gas-phase dissociative electron attachment e⁻ + AcOnBu → CH3CH2CH2CH2OCO⁻ + CH3, parent molecule: butyl acetate
functional: PBE0-D3(BJ)//ωB97X-D3(BJ)
remark: not checked against measurements
thermochemical threshold energy at 0 K: 2.78 eV

the gas-phase ion-pair formation e⁻ + IrO2H → IrO2⁺ + H⁻ + e⁻
functional: ωB97M-V//ωB97X-D3(BJ)
remark: not checked against measurements
thermochemical threshold energy at 0 K: 13.28 eV

dissociative electron attachment to gas-phase Rh(CO)₃ producing Rh(CO)₂⁻ and CO
functional: CCSD(T)//ωB97X-D3(BJ)
remark: not checked against measurements
thermochemical threshold energy at 0 K: -0.87 eV

the gas-phase dissociative electron attachment e⁻ + Ge(OMe) → Ge⁻ + OCH3
functional: PBE0-D3(BJ)//ωB97X-D3(BJ)
remark: not checked against measurements
thermochemical threshold energy at 0 K: 2.23 eV

the gas-phase dissociative ionization e⁻ + TeH(NCO) → Te(NCO)⁺ + H + 2 e⁻
functional: ωB97M-V//ωB97X-D3(BJ)
remark: not checked against measurements
thermochemical threshold energy at 0 K: 11.28 eV

the gas-phase ion-pair formation e⁻ + GeH3Et → GeH2Et⁺ + H⁻ + e⁻
functional: B2GP-PLYP-D3(BJ)//ωB97X-D3(BJ)
remark: not checked against measurements
thermochemical threshold energy at 0 K: 10.15 eV

electron-induced cleavage of a free Al(CF₃)Cl₂ molecule into neutral AlCl₂, the CF₃⁺ fragment ion and 2 outgoing electrons
functional: r2SCAN-D4//ωB97X-D3(BJ)
remark: not checked against measurements
thermochemical threshold energy at 0 K: 12.10 eV

reaction AsClBr₂(g) + e⁻ → AsClBr(g) + Br⁻(g)
functional: ωB97M-V//ωB97X-D3(BJ)
remark: not checked against measurements
thermochemical threshold energy at 0 K: -0.77 eV

gas-phase dissociative ionization e⁻ + HfCp2F → HfCp2 + F⁺ + 2 e⁻
functional: B2GP-PLYP-D3(BJ)//ωB97X-D3(BJ)
remark: not checked against measurements; a ground state's spin is unsure
thermochemical threshold energy at 0 K: 24.22 eV

CoCl₂⁻ formation by DEA to CoCl₂(py) with loss of pyridine in the gas phase, py: pyridine
functional: ωB97M-V//ωB97X-D3(BJ)
remark: not checked against measurements
thermochemical threshold energy at 0 K: -1.24 eV

gas-phase dissociative electron attachment e⁻ + VEtCl3 → VEtCl2⁻ (rearranged) + Cl
functional: PBE0-D3(BJ)//ωB97X-D3(BJ)
remark: not checked against measurements
thermochemical threshold energy at 0 K: 1.35 eV

dissociative electron attachment to gas-phase Ru(CO)(PF₃) producing Ru(CO)⁻ and PF₃
functional: r2SCAN-D4//ωB97X-D3(BJ)
remark: not checked against measurements; a ground state's spin is unsure
thermochemical threshold energy at 0 K: 0.64 eV